Simulation summary

Formula & Symmetry & Theory & Mean distance from the Ag site to its 7 nearest neighbours [Å] \\
\hline
AgAu & No. 11 & DFT (PBEsol) & 2.867 \\